Calculated properties

the (010) 180° domain wall in orthorhombic Pca21 Hf0.5Zr0.5O2 (with the tetragonal pattern reversed and the polar layers in register, which is locally Pbca, cations ordered in planes that alternate along a) was studied in r2SCAN+rVV10 (remark: not checked against measurements), where its domain-wall energy equals -30.5 mJ/m², its barrier for the whole wall to move one step with oxygen crossing the cation plane equals 208.7 mJ/m², its polarisation change across the domain wall, with oxygen crossing the cation plane equals 134.2 μC/cm2 and its dilation across the domain wall equals -3 pm. Within LDA on r2SCAN+rVV10 geometries, the (010) 180° domain wall in orthorhombic Pca21 ZrO2 (with the tetragonal pattern kept and the polar layers in register) (remark: not checked against measurements) is found to have a domain-wall energy of 363.1 mJ/m² and a barrier for the whole wall to move one step with oxygen crossing the cation plane of 477.3 mJ/m². Within r2SCAN meta-GGA, the 180° domain wall on (010) in polar orthorhombic (Pca21) HfO2 (with the tetragonal pattern kept and the polar layers in register, strained across the polar axis by -3% along a and 0% along b) (remark: not checked against measurements) is found to have a domain-wall energy of 438.2 mJ/m², a barrier for the whole wall to move one step, with oxygen staying in its cation tetrahedron of 38.7 mJ/m² and a cross-wall polarization change (O staying in its cation tetrahedron) of 113.8 μC/cm2. Within HSE06 on r2SCAN+rVV10 geometries, wurtzite AlP, 180° domain wall, (11-20) wall plane (inversion domain boundary of armchair type, -3% equibiaxial strain ⊥ c) (remark: not checked against measurements) is found to have a domain-wall energy of 288 mJ/m² and a barrier to domain-wall propagation by one step, whole wall moving together of 295.2 mJ/m². wurtzite AlN, 180° domain wall, (10-10) wall plane (IDB* boundary on {10-10}, +1% equibiaxial strain ⊥ c) was studied in DFT (PBEsol) (remark: not checked against measurements), where its domain-wall energy equals 239.3 mJ/m², its barrier to domain-wall propagation by one step, whole wall moving together equals 438.9 mJ/m² and its polarisation change across the domain wall equals 257.5 μC/cm2. Within HSE06 on r2SCAN+rVV10 geometries, wurtzite Al0.958Sc0.042N, 180° domain wall, (11-20) wall plane (armchair IDB, one random alloy configuration, 240 sites) (remark: not checked against measurements) is found to have a domain-wall energy of 273 mJ/m² and a mean areal energy barrier for flat-wall motion over one step of 290 mJ/m². wurtzite GaP, 180° domain wall, (31-40) wall plane (an IDB* broken by a kink at every 3.5 cells, which steps forward by shifting these kinks along, with both directions across the polar axis strained by -3%) was studied in HSE06 on r2SCAN+rVV10 geometries (remark: not checked against measurements), where its domain-wall energy equals 320.5 mJ/m² and its barrier to domain-wall propagation by one step, whole wall moving together equals 168.3 mJ/m². Within LDA on r2SCAN+rVV10 geometries, wurtzite Al0.833B0.167N, 180° domain wall, (21-30) wall plane (kinked IDB*, kink spacing 2½ cells, migrating by kink motion, single random configuration of 216 sites) (remark: not checked against measurements; a lower form on the path isn't counted) is found to have a domain-wall energy of 336 mJ/m². the 180° domain wall on (11-20) in wurtzite Al0.750Mg0.125Zr0.125N (the armchair inversion boundary, one random arrangement of 240 sites) was studied in r2SCAN+rVV10 (remark: not checked against measurements), where its domain-wall energy equals 261 mJ/m² and its mean areal energy barrier for flat-wall motion over one step equals 187 mJ/m². Within HSE06 on r2SCAN+rVV10 geometries, the 180° domain wall on (11-20) in wurtzite Al0.667Sc0.167Y0.167N (the armchair inversion boundary, one random arrangement of 240 sites) (remark: not checked against measurements) is found to have a domain-wall energy of 184 mJ/m² and a mean areal energy barrier for flat-wall motion over one step of 137 mJ/m². Within PBEsol on r2SCAN+rVV10 geometries, the 180° domain wall on (11-20) in wurtzite Ga0.817Sc0.183N (the armchair inversion boundary, one random arrangement of 240 sites) (remark: not checked against measurements) is found to have a domain-wall energy of 290 mJ/m² and a mean areal energy barrier for flat-wall motion over one step of 238 mJ/m². wurtzite Al0.870B0.130N, 180° domain wall, (21-30) wall plane (kinked IDB*, kink spacing 2½ cells, migrating by kink motion, single random configuration of 216 sites) was studied in r2SCAN+rVV10 (remark: not checked against measurements), where its domain-wall energy equals 279 mJ/m².